PBEsol on r2SCAN geometries predicts that vacancy-mediated migration of Na in Al1 Os1 (space group Pm3̄m) (substitutional on the Os site, paired with an Os vacancy, chemical potentials limited by the elemental phases or spontaneous vacancy formation, competing compounds neglected) (remark: the same calculation in r2SCAN missed its lab check; an upper bound; diffusion in real samples may be far faster) has an activation energy of diffusion with equilibrium vacancies, Os-rich of 4.06 eV and an activation energy of diffusion with equilibrium vacancies, Al-rich of 3.36 eV.
PBEsol on r2SCAN geometries gives In migration by the vacancy mechanism in Re (space group P63/mmc) (on Re's site, paired with a vacancy of Re) (remark: the same calculation in r2SCAN missed its lab check on differences between solutes) an activation energy for diffusion including vacancy formation, thermal equilibrium vacancies of 4.95 eV and an E_a for diffusion at constant c_v of 1.46 eV.
optB86b-vdW on r2SCAN geometries predicts that vacancy-mediated migration of Li in titanium disilicide (space group Cmcm) (replacing silicon, paired with a silicon vacancy, axes a < c < b, rich limits from the pure elements or spontaneous vacancy formation, competing compounds not considered) (remark: the same calculation in r2SCAN missed its lab check; diffusion in real samples may be far faster) has an activation energy of diffusion with equilibrium vacancies, Ti-rich of 0.82 eV and an activation energy of diffusion with equilibrium vacancies, Si-rich of 1.67 eV.
optB86b-vdW on r2SCAN geometries predicts that vacancy-mediated migration of Bi in hafnium nitride (space group Fm3̄m) (substitutional on the Hf site, paired with a Hf vacancy, chemical potentials limited by the elemental phases or spontaneous vacancy formation, competing compounds neglected) (remark: the same calculation in r2SCAN missed its lab check; diffusion in real samples may be far faster) has an activation energy of diffusion with equilibrium vacancies, Hf-rich of 5.98 eV and an activation energy of diffusion with equilibrium vacancies, N-rich of 4.32 eV.
DFT (r2SCAN) gives vacancy-mediated migration of Hf in scandium trialuminide (space group Pm3̄m) (Hf_Al + V_Al start, lowest-energy pair with Hf on the Sc site, rich limits from the elemental phases or spontaneous vacancy formation, competing phases ignored) (remark: this method missed its lab check; an upper bound; diffusion in real samples may be far faster) an activation energy of diffusion with equilibrium vacancies, Al-rich of 2.62 eV and an activation energy of diffusion with equilibrium vacancies, Sc-rich of 1.96 eV.
optB86b-vdW on r2SCAN geometries predicts that Ir migration by the vacancy mechanism in PtAl2 (space group Fm-3m) (on Al's site, paired with a vacancy of Al, rich limits set by the pure elements or spontaneous vacancies, ignoring other compounds) (remark: the same calculation in r2SCAN missed its lab check; diffusion in real samples may be far faster) has an activation energy of diffusion with equilibrium vacancies, Pt-rich of 2.08 eV and an activation energy of diffusion with equilibrium vacancies, Al-rich of 3.41 eV.
optB86b-vdW on r2SCAN geometries predicts that vacancy-mediated migration of Zn in Ru1 Ti1 (space group Pm3̄m) (substitutional on the Ti site, paired with a Ti vacancy, chemical potentials limited by the elemental phases or spontaneous vacancy formation, competing compounds neglected) (remark: the same calculation in r2SCAN missed its lab check; may not be converged with the cell's size; an upper bound; diffusion in real samples may be far faster) has an activation energy of diffusion with equilibrium vacancies, Ru-rich of 4.88 eV and an activation energy of diffusion with equilibrium vacancies, Ti-rich of 6.41 eV.
PBEsol on r2SCAN geometries predicts that vacancy-mediated migration of Bi in vanadium nitride (space group P6̄m2) (substitutional on the N site, paired with a N vacancy, chemical potentials limited by the elemental phases or spontaneous vacancy formation, competing compounds neglected) (remark: the same calculation in r2SCAN missed its lab check; a structure wasn't relaxed in its final electronic state; an upper bound; diffusion in real samples may be far faster) has an activation energy of diffusion with equilibrium vacancies, V-rich of 4.56 eV and an activation energy of diffusion with equilibrium vacancies, N-rich of 7.32 eV.
RPBE on r2SCAN geometries predicts that V migration by the vacancy mechanism in Ti2N (space group P42/mnm) (on Ti's site, paired with a vacancy of Ti, rich limits set by the pure elements or spontaneous vacancies, ignoring other compounds) (remark: the same calculation in r2SCAN missed its lab check; diffusion in real samples may be far faster) has an activation energy of diffusion with equilibrium vacancies, Ti-rich of 6.01 eV and an activation energy of diffusion with equilibrium vacancies, N-rich of 4.23 eV.
RPBE on r2SCAN geometries predicts that Fe migration by the vacancy mechanism in Mo2C (space group Pbcn) (on Mo's site, paired with a vacancy of Mo, axes a < c < b, rich limits set by the pure elements or spontaneous vacancies, ignoring other compounds) (remark: the same calculation in r2SCAN missed its lab check; diffusion in real samples may be far faster) has an activation energy of diffusion with equilibrium vacancies, Mo-rich of 4.86 eV and an activation energy of diffusion with equilibrium vacancies, C-rich of 4.58 eV.
DFT (r2SCAN) predicts that vacancy-mediated migration of Rh in aluminum (space group Fm3̄m) (on the Al sublattice, in a pair with one Al vacancy) (remark: this method missed its lab check on differences between solutes) has an activation energy for diffusion including vacancy formation, thermal equilibrium vacancies of 2.26 eV and an E_a for diffusion at constant c_v of 1.53 eV.
optB86b-vdW on r2SCAN geometries predicts that vacancy-mediated migration of vanadium in nickel monoaluminide (space group Pm3̄m) (substitutional on the Ni site, paired with a Ni vacancy, chemical potentials limited by the elemental phases or spontaneous vacancy formation, competing compounds neglected) (remark: the same calculation in r2SCAN missed its lab check; an upper bound; diffusion in real samples may be far faster) has an activation energy of diffusion with equilibrium vacancies, Ni-rich of 3.53 eV and an activation energy of diffusion with equilibrium vacancies, Al-rich of 2.46 eV.